Calculated properties

HfC(110)/Au(111) interface by r2SCAN+rVV10 → interfacial separation 2.23 Å
trigonal Ta2C(0001) on top of antifluorite Be2C(111) by r2SCAN+rVV10 with HSE06 band edges (remark: this method failed a lab check: a barrier's change between two metals on one substrate) → Ec − EF at the interface 1.23 eV, EF − Ev at the interface 0.68 eV